Within DD-RSH-CAM, Rh on the Ge site (Rh_Ge) in ordered Ge0.25Si0.75 (P-4m2) (atomically ordered alloy) (remark: this method missed its lab check on levels) is found to have a zero-phonon line for electron capture in charge state +1 of 0.47 eV, a reorganisation energy λ for electron capture by a centre of charge +1 of 0.13 eV, a mean energy of the phonons coupled to electron capture by a center of charge +1 of 30 meV, a Huang–Rhys factor S (lower bound, electron capture, q = +1) of 4.3, a classical electron capture barrier for charge state +1 of 0.22 eV and a photoluminescence peak energy for radiative recombination of a conduction-band electron with the defect in charge state +1 of 0.34 eV.

Within r2SCAN with HSE06 band edges, Ti on the Dy site (Ti_Dy) in C-type Dy2O3 (Wyckoff 8a site, 6-fold coordinated by O, mean neighbour distance 2.28 Å) (remark: this method missed its lab check on levels) is found to have a zero-phonon energy for hole capture at a centre of charge 0 of 3.95 eV, a relaxation energy for hole capture in charge state 0 of 1.07 eV, an avg. phonon energy (h⁺ capture at q = 0) of 61 meV, a lower bound on the Huang–Rhys factor S for hole capture in charge state 0 of 17.5, a classical hole capture barrier from the configuration coordinate diagram (initial charge 0) of 1.94 eV and an emission FWHM at 300 K for hole capture in charge state 0 of 0.66 eV.

Within hybrid DFT (HSE06), the Mo interstitial (Mo_i) in sinoite (Si2ON2) (remark: a lower state may be missing; this method missed its lab check on levels) is found to have a zero-phonon line for electron capture in charge state +2 of 3.94 eV, a reorganisation energy λ for electron capture by a centre of charge +2 of 1.63 eV, a mean energy of the phonons coupled to electron capture by a center of charge +2 of 61 meV, a Huang–Rhys factor S (lower bound, electron capture, q = +2) of 26.7, a classical electron capture barrier for charge state +2 of 0.81 eV and a photoluminescence peak energy for radiative recombination of a conduction-band electron with the defect in charge state +2 of 2.31 eV.

Pt on In's site in ZnInGaO4 (R3m) was studied in r2SCAN with HSE06 band edges + a polaron self-interaction correction, where its zero-phonon energy for hole capture at a centre of charge 0 equals 2.65 eV, its relaxation energy for hole capture in charge state 0 equals 1.27 eV, its avg. phonon energy (h⁺ capture at q = 0) equals 48 meV, its lower bound on the Huang–Rhys factor S for hole capture in charge state 0 equals 26.3, its classical hole capture barrier from the configuration coordinate diagram (initial charge 0) equals 0.38 eV and its emission FWHM at 300 K for hole capture in charge state 0 equals 0.68 eV.

Cl on the O site (Cl_O) in baddeleyite (ZrO2) (at the 4e position, surrounded by 3 zirconium and 1 oxygen atoms averaging 2.21 Å away) was studied in DD-RSH-CAM (remark: a lower state may be missing; a charge may not be stable; this method missed its lab check on levels), where its zero-phonon energy for hole capture at a centre of charge 0 equals 5.74 eV, its relaxation energy for hole capture in charge state 0 equals 1.01 eV, its avg. phonon energy (h⁺ capture at q = 0) equals 63 meV, its classical hole capture barrier from the configuration coordinate diagram (initial charge 0) equals 5.54 eV, its vertical emission energy for radiative hole capture by the 0 state equals 4.73 eV and its emission FWHM at 300 K for hole capture in charge state 0 equals 0.65 eV.

Within r2SCAN with HSE06 band edges, the Cr interstitial (Cr_i) in B-Ta2O5 (C2/c) (remark: a lower state may be missing; an unsure finite-size correction) is found to have a zero-phonon line for electron capture in charge state +4 of 3.24 eV, a reorganisation energy λ for electron capture by a centre of charge +4 of 1.08 eV, a mean energy of the phonons coupled to electron capture by a center of charge +4 of 73 meV, a Huang–Rhys factor S (lower bound, electron capture, q = +4) of 14.8, a classical electron capture barrier for charge state +4 of 1.08 eV and a PL FWHM (300 K, electron capture, initial charge +4) of 0.70 eV.

C on the Al site (C_Al) in zinc-blende AlAs (F-43m) was studied in r2SCAN with HSE06 band edges (remark: this method missed its lab check on levels), where its zero-phonon energy for hole capture at a centre of charge 0 equals 1.25 eV, its relaxation energy for hole capture in charge state 0 equals 0.15 eV, its avg. phonon energy (h⁺ capture at q = 0) equals 38 meV, its lower bound on the Huang–Rhys factor S for hole capture in charge state 0 equals 3.9, its classical hole capture barrier from the configuration coordinate diagram (initial charge 0) equals 2.02 eV and its emission FWHM at 300 K for hole capture in charge state 0 equals 0.22 eV.

Ca on the W site (Ca_W) in 2H-WSe2 (P63/mmc) was studied in r2SCAN+rVV10 with HSE06 band edges, where its zero-phonon energy for hole capture at a centre of charge -2 equals 1.05 eV, its relaxation energy for hole capture in charge state -2 equals 0.04 eV and its emission FWHM at 300 K for hole capture in charge state -2 equals 0.11 eV.